Calculated properties

| Crystal | Space group | System | Method | Remark | Result |
|---|---|---|---|---|---|
| Zn_3 cluster on the clean distorted cubic TaN(100) surface | - | minimum-energy configuration found, non-reacted with the surface | RPBE | the same calculation in r2SCAN+rVV10 missed its lab check; a soft, vacancy-free slab, unlike the real crystal | energy gain per atom on clustering of isolated adatoms (positive if clustering is favourable) 0.20 eV; energy cost of splitting off one atom as an isolated adatom 0.38 eV; formation energy per atom with respect to bulk metal 0.39 eV; E<sub>b</sub> = (E<sub>slab</sub> + n E<sub>atom</sub> − E<sub>cluster</sub>/slab)/n 0.35 eV |
| C on O's site near the interface of amorphous Al2O3 on amorphous InGaZn4O7 | - | 6.6 Å into the amorphous InGaZn4O7 from interface 1 | TASK | one site in one model; one charge is only metastable; the glass itself may hold the carrier; includes a wider rearrangement of the stack; the same calculation in HSE06 missed its lab check | E(+2/+1) − E<sub>V</sub>, with E<sub>V</sub> of amorphous InGaZn<sub>4</sub>O<sub>7</sub> 2.39 eV |
| bare Mo(110) | - | F atom (bonded to Ta) of intact adsorbed TaF5, coverage 0.89 per nm² | r2SCAN on r2SCAN+rVV10 geometries | partly dissociated, with a bond stretched by over 18% | atoms-in-molecules (AIM) charge on F in the ground state -0.64 e; Bader charge of F with the core hole (hole charge included) 0.02 e; Bader electron gain ΔN of the adsorbate in response to core ionization (overestimates the transferred charge) 0.81 |
| reaction 1/2 [ScCl3]2(g) + 4 SiH4(g) → ScSi(s) + 3 SiH3Cl(g) + 7/2 H2(g) | - | - | RPBE//rev-vdW-DF2 | this method missed its lab check, putting depositions too far uphill | reaction energy from total electronic energies 1.51 eV; reaction Gibbs energy at 200 °C with all gaseous species at partial pressures of 1 bar 0.43 eV; reaction Gibbs energy at 300 °C with all gaseous species at partial pressures of 1 bar 0.22 eV; reaction Gibbs energy at 400 °C with all gaseous species at partial pressures of 1 bar 0.00 eV |
| gaseous TaF4(NiPr2) | - | name: (diisopropylamido)tetrafluorotantalum | binary-encounter-Bethe (BEB) theory on G0W0 levels//ωB97X-D3(BJ) | not checked against measurements | ⟨σ<sub>ion</sub> v⟩ for Maxwellian electrons at kT_e = 2 eV 2.7e-16 m³/s; ⟨σ<sub>ion</sub> v⟩ for Maxwellian electrons at kT_e = 3 eV 2.9e-15 m³/s; ⟨σ<sub>ion</sub> v⟩ for Maxwellian electrons at kT_e = 5 eV 2.4e-14 m³/s; ⟨σ<sub>ion</sub> v⟩ for Maxwellian electrons at kT_e = 10 eV 1.5e-13 m³/s |
| oxygen adatom on the (10-15) face of ruthenium with a pre-existing adlayer of 1.8 2,4-pentanedionate ligands per nm² | - | 1.69 nm² cell, acac: acetylacetonate | optB88-vdW//rev-vdW-DF2 | the same calculation in rev-vdW-DF2 missed its lab check on clean surfaces | energy of formation from H<sub>2</sub>O(g) and H<sub>2</sub>(g) -1.02 eV |
| baddeleyite-type HfO<sub>2</sub> | - | defect pair of Sn at the Hf position and Sn at the Hf position, charge -2, atom: O with 2 Sn at 1.98 to 2.17 Å and 1 Hf at 2.06 Å, 2.0 Å from the defect | r2SCAN ΔSCF | such values missed their lab check | ΔE<sub>B</sub>(O 1s) relative to the same site in the perfect lattice -0.59 eV; O 1s BE shift referenced to the mean over O sites in the pristine host -0.83 eV; initial-state contribution to the O 1s core-level shift relative to the same site in the perfect crystal -0.38 eV; screening contribution to the O 1s binding-energy shift with respect to the corresponding site in the pristine crystal -0.21 eV |
| trisilylamine adsorbed on Si(100)-(2×1), with one F on each dimer atom | - | coverage 0.85 per nm², reacted: split into Si3NH8F (with F from the surface, unbound) and H (on Si), 1 Si-H bond opened | HSE06-D3//r2SCAN+rVV10 | not checked against measurements; other products may be lower | E<sub>ads</sub> for reactive adsorption from the gas phase (negative if exothermic) -1.26 eV |
| non-crystalline In–Ga–Zn oxide with [In]:[Ga]:[Zn] = 4:2:3 | - | O atom (neighbours Ga at 1.93 Å (which has 3 O), Zn at 2.06 Å (5 O), In at 2.11 Å (6 O), In at 2.30 Å (6 O); 3.07 Å from the defect) at an O vacancy (charge 0; the missing O was bonded to 1 In, 1 Ga and 1 Zn; nearest metals Ga at 1.7 Å, Zn at 1.9 Å, In at 2.4 Å, Zn at 3.0 Å and Zn at 3.5 Å) | DFT (r2SCAN) | not checked against measurements; a learned potential made the glass; with the core hole its sign may differ | ΔE<sub>B</sub>(O 1s, initial state) with respect to the pristine-film O average -0.07 eV; initial-state oxygen 1s core-electron binding energy minus that of the same atom without the defect -0.26 eV |
| the reaction CH3CCHCCH3* → CH3CCHCCH2* + H* on Al-terminated NiAl(100) | - | - | r2SCAN+rVV10//rev-vdW-DF2 | not checked against measurements | ΔE of reaction with adsorbates at infinite separation 0.18 eV |
| GaAl3P4 | P-43m | As on Al's site, an ordered alloy | r2SCAN with HSE06 band edges | such peaks were too low in GaN | PL peak position for radiative electron capture by the +2 charge state 1.18 eV |
| RhSi | Pnma, #62 | vacancy-mediated Pd diffusion, Si-site species + V_Si pair, cell setting with b < a < c | optB86b-vdW on r2SCAN geometries | not checked against measurements; activation energies built on it missed their lab check | activation energy for migration in the [010] direction 0.60 eV; upper bound on the barrier to 3D long-range migration, E<sub>m</sub> 1.80 eV; maximum saddle-point energy of the dopant-moving jumps, with the lowest dopant–vacancy pair as zero 0.05 eV |
| TiSi<sub>2</sub> | Cmcm, #63 | Ta interstitial defect | RPBE on r2SCAN geometries | not checked against measurements; it pushes an atom of Ti off its site | solution energy of Ta relative to bulk Ta 4.34 eV |
| amorphous In-Ga-Zn oxide (In:Ga:Zn = 1:3:2) | - | O atom (neighbours Ga at 1.84 Å (which has 4 O), Zn at 1.90 Å (3 O), Zn at 2.13 Å (4 O), In at 2.37 Å (6 O); 3.01 Å from the defect) at an O vacancy (charge +2; the missing O was bonded to 1 In, 1 Ga and 1 Zn; nearest metals Zn at 2.4 Å, In at 2.9 Å, Ga at 3.2 Å, Ga at 3.3 Å and Ga at 3.4 Å), 1 eV broadening, energy scale calibrated to ZnO's measured peak | r2SCAN with half a core hole | not checked against measurements; a learned potential made the glass | O K-edge absorption cross section at the 1st of 2 peaks 1.31 Mb; O K-edge XAS peak cross-section (peak 2 of 2) 0.44 Mb |
| AuAl2 | Fm-3m | Sb on Al's site, rich limits set by the pure elements or spontaneous vacancies, ignoring other compounds | PBEsol on r2SCAN geometries | not checked against measurements | heat of solution of bulk antimony at the Au-rich limit 0.56 eV; heat of solution of bulk antimony at the Al-rich limit 1.24 eV |
| monolayer TiOI<sub>2</sub> in the NbOI<sub>2</sub> structure | - | optimized from a polar starting geometry | DFT-PBEsol | not checked against measurements; rough, as the gap is nearly or fully closed | vertical distance between the topmost and bottommost atoms 3.97 angstrom; metal dimerisation, long minus short metal-metal distance across the halogen bridges 0.000 angstrom |